Calculated properties

Y₂SiS in P4/mmm, #123; HSE06 hybrid DFT; bulk modulus 80 GPa
Ta-Nb-Al compound TaNbAl₆ in P4/mmm, #123; HISS; volume 17 Å³/atom